At the DFT-PBEsol level, antiperovskite Sr3SnO shows a volume of 26.5 Å³/atom.
At the DFT-PBEsol level, monoclinic ordered Cs0.5Rb1.5TlAgTe2 [No. 6] shows an electron effective mass of 0.38 m_e.
At the DFT-r2SCAN level, tetragonal Zr8Pt2AgAu [No. 139] shows a formation energy of -0.54 eV/atom.
According to TM, hexagonal Ni3In2Ge [No. 191] has a density of states within about 0.2 eV of the Fermi level of 0.553 states/eV per atom.
At the GFN1-xTB (tight binding) level, tetragonal GaAl2P2As [No. 119] shows an elastic constant C44 of 45.06 GPa, a Poisson's ratio (Hill average) of 0.282, a Vickers hardness (empirical estimate) of 5.248 GPa, a longitudinal speed of sound in a polycrystal of 5.883 km/s, a transverse speed of sound in a polycrystal of 3.241 km/s and an elastic Debye temperature of 385.0 K.
According to DFT-PBEsol, rhombohedral ordered K0.2Na0.8Br [No. 166] (remark: without LO-TO splitting) has a highest zone-center phonon of 194 cm-1.
According to DFT-PBEsol, cubic BaCd4La [No. 216] has a formation energy of -0.29 eV/atom.
According to DFT-PBEsol, monoclinic Cu3InGa2Te6 [No. 8] has a bulk modulus of 53 GPa.
According to vdW-DF-cx, stannite CCdTS [No. 121] has a volume of 21.2 Å³/atom.
According to rev-vdW-DF2, In2AlPAs2 [Cm] has a formation energy of -0.30 eV/atom.
According to vdW-DF3-opt1, orthorhombic AuAlSe2 [No. 49] has a volume of 24.9 Å³/atom.
According to DFT-PBEsol, monoclinic ordered MgSnP0.5As1.5 [No. 5] has a hole mass (harmonic mean over directions) of 0.151 m_e, a shear modulus (Hill average) of 22.47 GPa, a Young's modulus (Hill average) of 59.09 GPa, a Poisson's ratio (Hill average) of 0.315, a longitudinal speed of sound in a polycrystal of 4.450 km/s and a transverse speed of sound in a polycrystal of 2.314 km/s.
According to rev-vdW-DF2, tetragonal K2CdGeTe4 [No. 82] has an electron effective mass of 2.32 m_e.
At the DFT-PBEsol level, CrCo2Ga [I4/mmm] shows a density of states within about 0.4 eV of the Fermi level of 0.976 states/eV per atom, a spin polarisation near the Fermi level of 82.55 %, a highest zone-centre vibration of the computed cell of 282.5 cm⁻¹ and a largest spin moment on one atom of 1.498 μB.
According to DFT-HSE06, trigonal silver aluminium sulfide [No. 156] (-2.4% biaxial strain parallel to (11-20)) has a strain normal to the (11-20) plane of 2.098 %.
At the N12 level, rhombohedral ordered PbGeS0.5Te1.5 [No. 160] shows a calculated smallest direct gap of 0.818 eV.
At the DFT-HSE06 level, trigonal ordered Cd0.5Mg0.5S0.5Se0.5 [No. 156] shows a formation energy of -1.12 eV/atom.
At the WC level, monoclinic Cs2SrCd2S4 [No. 12] shows a hole mass (harmonic mean over directions) of 0.846 m_e.
At the DFT-PBEsol level, rhombohedral CsTlBa2Br6 [No. 146] shows an electron effective mass of 1.19 m_e.
At the DFT-HSE06 level, monoclinic ordered HgGeP1.5As0.5 [No. 5] shows a calculated band gap of 0.50 eV.
At the DFT-PBEsol level, trigonal Mg3STe2 [No. 164] shows an elastic constant C13 of 33.28 GPa, an elastic constant C33 of 102.9 GPa, an elastic constant C44 of 38.14 GPa, a Poisson's ratio (Hill average) of 0.239, a longitudinal speed of sound in a polycrystal of 4.894 km/s and a transverse speed of sound in a polycrystal of 2.865 km/s.
According to PET-OMat-S+D3(BJ) (machine-learned potential), rhombohedral ordered Cd0.4Zn0.6S0.2Se0.8 [No. 160] (-1.5% biaxial strain parallel to (11-20)) (remark: without LO-TO splitting) has a highest zone-center phonon of 323 cm-1.
According to MACE-MPA-0 (machine-learned potential), Sr4PbTe5 [I4/m] has a bulk modulus of 36 GPa.
At the DFT-PBEsol level, rhombohedral SnHg3SeTe3 [No. 160] shows a density of states within about 0.2 eV of the Fermi level of 0.339 states/eV per atom.
According to sX-LDA, monoclinic ZnAsS3 [No. 12] has a calculated band gap of 2.34 eV.
According to DFT-HSE06, Sc4InAl [P-6m2] has a density of states within about 0.2 eV of the Fermi level of 0.967 states/eV per atom, a shear modulus (Hill average) of 42.25 GPa, a Young's modulus (Hill average) of 106.3 GPa, an elastic constant C11 of 128.2 GPa, an elastic constant C12 of 70.92 GPa and an elastic constant C13 of 28.80 GPa.
At the SG4 level, trigonal SrCaNI [No. 164] shows a lowest optical phonon at the zone centre (negative if imaginary) of 49.42 cm⁻¹, a mean electronic relative permittivity of 5.918, a long-wavelength refractive index (mean over directions) of 2.433 and a birefringence (extraordinary less ordinary index) of 0.017.
At the vdW-DF2 level, monoclinic NiC2N2SeS [No. 8] shows a largest spin moment on one atom of 1.309 μB.
According to optB88-vdW, Sr2CuO3 [Immm] (+1% biaxial strain in the (010) plane) has a density of states within about 0.2 eV of the Fermi level of 0.123 states/eV per atom.
According to DFT-HSE06, MgZn2AsClI2 [Pm] has a calculated band gap of 2.62 eV.
According to DFT-PBEsol, orthorhombic WGe5C6 [No. 21] (at 3 gigapascals) has a density of states within about 0.4 eV of the Fermi level of 0.323 states/eV per atom.
According to DFT-PBEsol, orthorhombic nickel monoaluminide [No. 63] (remark: without LO-TO splitting) has a highest zone-center phonon of 409 cm-1.